DFT results

Crystal; Symmetry; Theory; Volume per atom [Å³ per atom]
ordered AgInTe0.5Se1.5; C2; hybrid DFT (HSE06); 29.7